InGa₃Se₄Te₂ (#8), neutral Fᵢ center, 30-atom cell, chemical potentials of the pure elements by r2SCAN => defect formation energy -2.1 eV
HfSnS₂Te₂ (#156), neutral V_Te center (site 2 of 4), 36 atoms per supercell by HISS => density of states within about 0.4 eV of the Fermi level 0.288 states/eV per atom
Hf₃Ti₂S₂Se₈ (#12), free-standing 2D crystal, layer count 2 by rVV10 => cleavage energy 0.4 J/m²
Mg₃Zn₅O₈ (#160) by r2SCAN => calculated widest gap near the Fermi level 1.610 eV, calculated gap between filled and empty levels 1.610 eV
In₄Al₂B₂Sb₅As₃ (#44) by MACE-MPA-0 (machine-learned potential) => bulk modulus 51 GPa
Cd₄OF₆ (#137), neutral V_F center (site 1 of 2), 44-atom cell, chemical potentials of the pure elements by r2SCAN+D3(BJ) => defect formation energy 4.7 eV
V₂In (#139), (110) surface, film 8.9 angstroms in thickness by HSE06 => calculated band gap 0.0 eV
Sc2In3N5 (R3m), (11-20) surface, 7.0 Å film by optPBE-vdW => ionization potential 4.7 eV
PdSnS (Pca21), (010) surface, 12.2 Å film by HISS (remark: doubtful: the k-points may have missed a band edge, or a crossing of bands) => calculated smallest direct gap 0.660 eV
VO (#166), (112̄0) surface, film 5.3 angstroms in thickness by PBEsol+DMFT => largest lasting moment of a d shell in the paramagnet 1.525 μB, largest instantaneous moment of a d shell 2.252 μB, mass enhancement of the quasiparticles 3.253
AgHg₂AlS₄ (#121), (100) surface, film 8.6 angstroms in thickness by PET-OMat-S (machine-learned potential) => surface energy 0.3 J/m²
TiMo (Pmmn), (010) surface, 11.0 Å film by r2SCAN => mean distance to the nearest neighbour 2.602 Å, distance between the film's outermost nuclei 9.414 Å, shortest distance between two atoms 2.399 Å
K₄BeAs₂ (#166), neutral Be_As center, 49-atom cell, chemical potentials of the pure elements by r2SCAN+D3(BJ) (remark: doubtful: it includes the strain energy of another functional's geometry) => defect formation energy 4.8 eV
Ba₂NiP (#160), (112̄0) surface, film 6.1 angstroms in thickness by HSE06 => calculated band gap 0.0 eV
Li5ReO6 (C2/m), Ni substituting for Li (site 1 of 3), 1 in 20 by PBEsol => net spin moment of the cell 1 μB, largest spin moment on one atom 1.388 μB
MgSn₂HgSe₄ (#10), neutral Mg_Sn center (site 1 of 2), 32 atoms per supercell by PBEsol => density of states within about 0.4 eV of the Fermi level 0.191 states/eV per atom